Simulation summary

At the CCSD(T)//ωB97X-D3(BJ) level, the gas-phase oxidative addition Ir(C2H4)Cp + HCl → IrH(C2H4)CpCl (remark: the same calculation in ωB97M-V missed its lab check on transition metals' reaction enthalpies) shows a reaction enthalpy at 298 K of -188.1 kJ/mol.
At the rev-vdW-DF2//PBE0-D3(BJ) level, the gas-phase reaction AlH3(N(CH3)3) → AlH2(N(CH3)3) + H (remark: not checked against measurements) shows a reaction enthalpy at 298 K of 360.3 kJ/mol.
According to PBE0-D3(BJ), the gas-phase reaction TaF5 + H2O → TaF4(OH) + HF (remark: not checked against measurements) has a reaction enthalpy at 298 K of 23.6 kJ/mol and a reaction entropy at 298 K and 1 bar of 7 J/(mol K).
At the r2SCAN-D4//PBE0-D3(BJ) level, the gas-phase reaction Sn(OtBu)4 → Sn(OH)(OtBu)3 + Me2C=CH2 (remark: not checked against measurements) shows a reaction enthalpy at 298 K of 69.8 kJ/mol.
At the PW6B95-D3(BJ)//ωB97X-D3(BJ) level, the exchange reaction In(CH₃)₃(g) + AlI₃(g) → In(CH₃)₂I(g) + Al(CH₃)I₂(g) (remark: not checked against measurements) shows a reaction enthalpy at 298 K of -54.4 kJ/mol.
At the ωB97M(2)//PBE0-D3(BJ) level, the gas-phase reaction Rh(EtCp)(chd) → Rh(chd) + EtCp (chd: 1,3-cyclohexadiene) (remark: not checked against measurements; far from the other functionals; a structure keeps a stray imaginary mode) shows a reaction enthalpy at 298 K of 488.2 kJ/mol.
According to RPBE//PBE0-D3(BJ), the gas-phase reaction WO2Cl → WO2 + Cl has a reaction enthalpy at 298 K of 441.0 kJ/mol.
According to ωB97M-V//PBE0-D3(BJ), the gas-phase reaction AsH2(vinyl) → AsH + C2H4 (remark: not checked against measurements) has a reaction enthalpy at 298 K of 124.2 kJ/mol, a Gibbs energy of reaction at 298 K and 1 bar of 85 kJ/mol, a Gibbs energy of reaction at 500 K and 1 bar of 58 kJ/mol and a Gibbs energy of reaction at 700 K and 1 bar of 31 kJ/mol.
At the ωB97M-V//PBE0-D3(BJ) level, the gas-phase reaction Hf(OMe)3(OiPr) → HfH(OMe)3 + Me2CO (remark: not checked against measurements) shows a reaction enthalpy at 298 K of 206.4 kJ/mol, a Gibbs energy of reaction at 298 K and 1 bar of 157 kJ/mol, a Gibbs energy of reaction at 500 K and 1 bar of 120 kJ/mol and a Gibbs energy of reaction at 700 K and 1 bar of 82 kJ/mol.
According to PW6B95-D3(BJ)//ωB97X-D3(BJ), the gas-phase oxidative addition Rh(acac)(cod) + Si2H6 → Rh(SiH3)2(acac)(cod) (acac: acetylacetonate, cod: 1,5-cyclooctadiene) (remark: the same calculation in ωB97M-V missed its lab check on transition metals' reaction enthalpies) has a reaction enthalpy at 298 K of -33.7 kJ/mol.
According to rev-vdW-DF2//PBE0-D3(BJ), the gas-phase reaction Mo(PhEt)2 → Mo(PhEt) + PhEt (PhEt: ethylbenzene) (remark: not checked against measurements) has a reaction enthalpy at 298 K of 357.4 kJ/mol.
According to CCSD(T)//ωB97X-D3(BJ), the gas-phase reaction of MoOCl₃ with SiH₃N(CH₃)₂ to give MoO(N(CH₃)₂)Cl₂ and SiH₃Cl (remark: not checked against measurements) has a reaction enthalpy at 298 K of -50.2 kJ/mol.
According to CCSD(T)//ωB97X-D3(BJ), the protonolysis reaction AlF₃ + (CH₃)₂NNH₂ → Al(CH₃N(CH₃)NH)F₂ + HF in the gas phase has a reaction enthalpy at 298 K of 54.5 kJ/mol.
At the ωB97M-V//PBE0-D3(BJ) level, the gas-phase reaction Al(CH3O)Cl2 → Al(HCHO)Cl + HCl (remark: not checked against measurements) shows a reaction enthalpy at 298 K of 375.7 kJ/mol.
At the ωB97M-V//PBE0-D3(BJ) level, the gas-phase reaction RuHF4 → RuF3 + HF (remark: not checked against measurements) shows a reaction enthalpy at 298 K of -29.8 kJ/mol, a Gibbs energy of reaction at 298 K and 1 bar of -77 kJ/mol, a Gibbs energy of reaction at 500 K and 1 bar of -109 kJ/mol and a Gibbs energy of reaction at 700 K and 1 bar of -140 kJ/mol.
At the PBE0-D3(BJ) level, the gas-phase reaction Rh(tfac)3 + NH3 → Rh(NH2)(tfac)2 + Htfac (tfac: trifluoroacetylacetonato) (remark: not checked against measurements) shows a reaction enthalpy at 298 K of 147.6 kJ/mol and a reaction entropy at 298 K and 1 bar of 60 J/(mol K).
According to PW6B95-D3(BJ)//ωB97X-D3(BJ), the gas-phase ligand exchange Pt(MeCp)(CH3)3 + AlCl3 → Pt(CH3)3Cl + Al(MeCp)Cl2 (remark: not checked against measurements) has a reaction enthalpy at 298 K of 84.0 kJ/mol.
According to ωB97M-V//ωB97X-D3(BJ), the gas-phase abstraction Ru(EtCp)2 + CH3 → Ru(cyclo[C(CH2CH2)CHCHCHCH])(EtCp) + CH4 (remark: this method missed its lab check on transition metals' reaction enthalpies) has a reaction enthalpy at 298 K of -17.5 kJ/mol, a Gibbs energy of reaction at 100 °C and 1 bar of -18.4 kJ/mol, a Gibbs energy of reaction at 200 °C and 1 bar of -18.9 kJ/mol, a Gibbs energy of reaction at 300 °C and 1 bar of -19.4 kJ/mol and a Gibbs energy of reaction at 400 °C and 1 bar of -19.9 kJ/mol.
According to CCSD(T)//ωB97X-D3(BJ), the gas-phase oxidative addition RhCp(CO) + SiH4 → RhH(SiH3)Cp(CO) (remark: the same calculation in ωB97M-V missed its lab check on transition metals' reaction enthalpies) has a reaction enthalpy at 298 K of -211.6 kJ/mol.
At the optB88-vdW//PBE0-D3(BJ) level, the gas-phase reaction Mo(CH2CHCH2)4 → MoH(CH2CHCH2)3 + CH2CCH2 (remark: not checked against measurements) shows a reaction enthalpy at 298 K of 191.4 kJ/mol.
At the CCSD(T)//PBE0-D3(BJ) level, the gas-phase reaction CH3NC(CH3)NCO → CH3C(N)NCO + CH3 (remark: not checked against measurements) shows a reaction enthalpy at 298 K of 330.2 kJ/mol.
According to PBE0-D3(BJ)//ωB97X-D3(BJ), the gas-phase insertion reaction of SiH₂ with AlCl₃ giving Al(SiH₂Cl)Cl₂ has a reaction enthalpy at 298 K of -191.2 kJ/mol.
At the ωB97M-V//PBE0-D3(BJ) level, the gas-phase reaction SbH2(OH) → SbH + H2O (remark: not checked against measurements) shows a reaction enthalpy at 298 K of 85.0 kJ/mol, a Gibbs energy of reaction at 298 K and 1 bar of 47 kJ/mol, a Gibbs energy of reaction at 500 K and 1 bar of 22 kJ/mol and a Gibbs energy of reaction at 700 K and 1 bar of -4 kJ/mol.
According to ωB97M-V//PBE0-D3(BJ), the gas-phase reaction InI3 + HF → InFI2 + HI (remark: not checked against measurements) has a reaction enthalpy at 298 K of 79.5 kJ/mol, a Gibbs energy of reaction at 298 K and 1 bar of 74 kJ/mol, a Gibbs energy of reaction at 500 K and 1 bar of 69 kJ/mol and a Gibbs energy of reaction at 700 K and 1 bar of 64 kJ/mol.
According to ωB97M-V//ωB97X-D3(BJ), the gas-phase insertion Al(CH3CH(CH3)O)(CH3)2 + SiCl2 → Al(CH3CH(CH3)O)(SiCl2CH3)(CH3) has a reaction enthalpy at 298 K of -142.8 kJ/mol, a Gibbs energy of reaction at 100 °C and 1 bar of -71.6 kJ/mol, a Gibbs energy of reaction at 200 °C and 1 bar of -51.8 kJ/mol, a Gibbs energy of reaction at 300 °C and 1 bar of -32.1 kJ/mol and a Gibbs energy of reaction at 400 °C and 1 bar of -12.4 kJ/mol.
According to PW6B95-D3(BJ)//ωB97X-D3(BJ), the gas-phase reaction Si(CH3)3(N(CH3)2) + Si(OH)(OSiH3)3 → Si(CH3)3(OSi(OSiH3)3) + HN(CH3)2 (second reactant: a molecular model of a lone silanol; surface modeled: silica) (remark: not checked against measurements) has a reaction enthalpy at 298 K of -80.3 kJ/mol.
According to optB88-vdW//PBE0-D3(BJ), the gas-phase reaction MoOI4 → MoOI3 + I (remark: not checked against measurements) has a reaction enthalpy at 298 K of 105.7 kJ/mol.
According to ωB97M(2)//PBE0-D3(BJ), the gas-phase reaction Ge(nPr)Cl3 → GeHCl3 + propene (remark: not checked against measurements) has a reaction enthalpy at 298 K of 135.1 kJ/mol.
At the ωB97M-V//PBE0-D3(BJ) level, the gas-phase reaction CH3N(CH3)CHO → CH3N(CH2)CHO + H (remark: not checked against measurements) shows a reaction enthalpy at 298 K of 388.3 kJ/mol.
At the rev-vdW-DF2//PBE0-D3(BJ) level, the gas-phase reaction TaI3 → TaI2 + I (remark: not checked against measurements; a ground state's spin is unsure) shows a reaction enthalpy at 298 K of 327.6 kJ/mol.
According to optB88-vdW//PBE0-D3(BJ), the gas-phase reaction CH3C(CH2)CH3 → CH3CCH2 + CH3 (remark: not checked against measurements) has a reaction enthalpy at 298 K of 395.7 kJ/mol.
According to ωB97M-V//PBE0-D3(BJ), the gas-phase reaction Y(EtCp)3 + HF → Y(EtCp)2F + EtCpH (remark: not checked against measurements) has a reaction enthalpy at 298 K of -47.4 kJ/mol, a Gibbs energy of reaction at 298 K and 1 bar of -64 kJ/mol, a Gibbs energy of reaction at 500 K and 1 bar of -75 kJ/mol and a Gibbs energy of reaction at 700 K and 1 bar of -86 kJ/mol.